DFT results

According to r2SCAN meta-GGA, SiC in #186 (4H polytype, (0001) biaxial tension, equal in-plane strains, zero stress normal to the plane) has an interatomic distance of the most elongated Si-C neighbor pair at 10% applied biaxial strain of 2.044 angstrom, an interatomic distance of the most elongated Si-C neighbor pair at 12% applied biaxial strain of 2.077 angstrom, an interatomic distance of the most elongated Si-C neighbor pair at 14% applied biaxial strain of 2.111 angstrom, an interatomic distance of the most elongated Si-C neighbor pair at 16% applied biaxial strain of 2.145 angstrom, an interatomic distance of the most elongated Si-C neighbor pair at 18% applied biaxial strain of 2.180 angstrom and an interatomic distance of the most elongated Si-C neighbor pair at 20% applied biaxial strain of 2.215 angstrom.